Calculated properties

r2SCAN meta-GGA predicts that MoRu₆W (space group P6̄m2) has a principal EFG component Vzz at the W site of -7.50 ×10²¹ V/m², a ηQ(W) of 0.00, a principal EFG component Vzz at the Mo site of -3.29 ×10²¹ V/m², a ηQ(Mo) of 0.00, an absolute value of the nuclear quadrupole coupling constant of molybdenum of 1.75 MHz and a highest ν_NQR(Mo) of 0.525 MHz.

r2SCAN meta-GGA predicts that InPd₈Se₂ (space group Cm) has a principal EFG component Vzz at the In site of 11.9 ×10²¹ V/m², a ηQ(In) of 0.26, an absolute value of the nuclear quadrupole coupling constant of indium of 221 MHz, a highest ν_NQR(In) of 36.7 MHz, a principal EFG component Vzz at the Se site of 4.31 ×10²¹ V/m² and a ηQ(Se) of 0.64.

r2SCAN meta-GGA gives MnNaSb (space group P4/nmm) a principal EFG component Vzz at the Na site of -0.13 ×10²¹ V/m², a ηQ(Na) of 0.00, an absolute value of the nuclear quadrupole coupling constant of sodium of 0.328 MHz, a highest ν_NQR(Na) of 0.164 MHz, a principal EFG component Vzz at the Mn site of 1.00 ×10²¹ V/m² and a ηQ(Mn) of 0.00.

r2SCAN meta-GGA predicts that RbAcF4 (space group P4/mmm) has a principal EFG component Vzz at the Rb site of -5.43 ×10²¹ V/m², a ηQ(Rb) of 0.00, an absolute value of the nuclear quadrupole coupling constant of rubidium of 17.5 MHz, a highest ν_NQR(Rb) of 8.77 MHz, a principal EFG component Vzz at the Ac site of 15.8 ×10²¹ V/m² and a ηQ(Ac) of 0.00.